Computed values

DFT-PBEsol predicts that La4S3OTe2 (No. 21) has a highest Gamma-point phonon wavenumber of the calculated cell of 371.7 1/cm.
revPBE predicts that CuAg3Cl4 (copper silver chloride) (No. 215) has a highest Gamma-point phonon wavenumber of the calculated cell of 209.6 1/cm and a mixing energy relative to CuCl and AgCl in the F-43m structure of 3.848 meV atom⁻¹.
PBE+D3(BJ) predicts that NbSTe (No. 160) has a highest Gamma-point phonon wavenumber of the calculated cell of 348.6 1/cm.
PET-OMAD-S (machine-learned potential) predicts that ordered TlGaSe0.5Te0.5S (No. 28) has a highest Gamma-point phonon wavenumber of the calculated cell of 338.2 1/cm.
GFN1-xTB (tight binding) gives ordered Sn0.2Si0.8C (No. 44) a highest Gamma-point phonon wavenumber of the calculated cell of 871.1 1/cm.
PET-OMAD-S (machine-learned potential) gives CdHgSSe (P3m1) a highest Gamma-point phonon wavenumber of the calculated cell of 261.3 1/cm.
SevenNet-l3i5 (machine-learned potential) predicts that ordered MgCrPBr0.25Cl0.75 (No. 44) has a highest Gamma-point phonon wavenumber of the calculated cell of 434.6 1/cm.
DFT-r2SCAN gives AlBP2 (No. 115) a highest Gamma-point phonon wavenumber of the calculated cell of 672.7 1/cm.
DFT-PBE predicts that AlN (Fm-3m) has a highest Gamma-point phonon wavenumber of the calculated cell of 701.1 1/cm.
DFT-PBEsol predicts that Al2AsP (P-4m2) has a highest Gamma-point phonon wavenumber of the calculated cell of 412.8 1/cm and a mixing energy relative to AlP and AlAs in the F-43m structure of 6.867 meV atom⁻¹.
PET-OMat-S (machine-learned potential) predicts that AgAu3 intermetallic (No. 164) has a highest Gamma-point phonon wavenumber of the calculated cell of 148.4 1/cm and a mixing enthalpy (reference states: Au and Ag, both in space group P63/mmc) of -30.27 meV atom⁻¹.
DFT-PBEsol gives ScGaO3 (scandium gallium oxide) (No. 161) a highest Gamma-point phonon wavenumber of the calculated cell of 642.8 1/cm.
MACE-MPA-0+D3(BJ) (machine-learned potential) predicts that ordered Zr0.5Ti1.5S3O (No. 38) has a highest Gamma-point phonon wavenumber of the calculated cell of 516.9 1/cm.
DFT-PBEsol gives ordered Na1.5Li0.5O (No. 224) a highest Gamma-point phonon wavenumber of the calculated cell of 400.4 1/cm.
PET-OMat-S (machine-learned potential) predicts that Si2Ge3C3 (No. 160) has a highest Gamma-point phonon wavenumber of the calculated cell of 648.6 1/cm and a mixing energy relative to Si5C3 and Ge5C3 in the P-43m structure of 38.73 meV atom⁻¹.
DFT-PBEsol predicts that Cs2KTeH (No. 123) has a highest Gamma-point phonon wavenumber of the calculated cell of 808.7 1/cm.
PET-OMat-S (machine-learned potential) predicts that ordered AgAsS1.5TeSe0.5 (No. 8) has a highest Gamma-point phonon wavenumber of the calculated cell of 399.1 1/cm.
SevenNet-0 (machine-learned potential) predicts that La3Ti2AlO9 (P-3m1) has a highest Gamma-point phonon wavenumber of the calculated cell of 722.8 1/cm.
DFT-PBEsol gives ordered Hf0.5Ti0.5O2 (No. 88) a highest Gamma-point phonon wavenumber of the calculated cell of 771.8 1/cm.
SevenNet-0 (machine-learned potential) predicts that ordered K0.5Rb0.5LaSn2O6 (No. 139) has a highest Gamma-point phonon wavenumber of the calculated cell of 718.9 1/cm.
PBE+D3(BJ) gives zinc-blende ZnSe (F-43m) a highest Gamma-point phonon wavenumber of the calculated cell of 237.7 1/cm.
DFT-PBE predicts that ordered BeSe0.75S0.25 (No. 215) has a highest Gamma-point phonon wavenumber of the calculated cell of 612.6 1/cm and a mixing energy relative to BeSe and BeS in the F-43m structure of 11.37 meV atom⁻¹.
DFT (LDA) gives rhombohedral K2Sn2O3 a highest Gamma-point phonon wavenumber of the calculated cell of 725.9 1/cm.
DFT-PBE predicts that ordered Sn0.75Si0.25 (No. 115) has a highest Gamma-point phonon wavenumber of the calculated cell of 301.7 1/cm and a mixing enthalpy (reference states: Si and Sn, both in space group Fd-3m) of 111.4 meV atom⁻¹.
DFT-PBEsol gives AuCu3-type LaBi3 a highest Gamma-point phonon wavenumber of the calculated cell of 103.7 1/cm.
rigid-ion Morse (force field) gives ZrGeSi4O12 (No. 21) a highest Gamma-point phonon wavenumber of the calculated cell of 1101 1/cm.
DFT-PBEsol predicts that ordered LiTa0.5Nb0.5O3 (No. 146) has a highest Gamma-point phonon wavenumber of the calculated cell of 892.0 1/cm and a mixing energy relative to LiTaO3 and LiNbO3 in the R3c structure of 1.800 meV atom⁻¹.
PET-MAD-S 1.6 (machine-learned potential) gives NaLiMg2F6 (Amm2) a highest Gamma-point phonon wavenumber of the calculated cell of 508.7 1/cm.
DFT-r2SCAN predicts that rock salt barium selenide has a highest Gamma-point phonon wavenumber of the calculated cell of 117.4 1/cm.
DFT-PBEsol predicts that ordered Cs0.75Rb0.25Cl (No. 221) has a highest Gamma-point phonon wavenumber of the calculated cell of 117.0 1/cm and a mixing energy relative to CsCl and RbCl in the Fm-3m structure of 7.627 meV atom⁻¹.
MACE-MPA-0 (machine-learned potential) predicts that Cs4NaAgTa2S8 (F222) has a highest Gamma-point phonon wavenumber of the calculated cell of 423.5 1/cm and a mixing energy relative to Cs2AgTaS4 and Cs2NaTaS4 in the Fddd structure of 10.17 meV atom⁻¹.
DFT-PBE gives ordered Ba0.75Sr0.25SnO3 (No. 111) a highest Gamma-point phonon wavenumber of the calculated cell of 695.0 1/cm.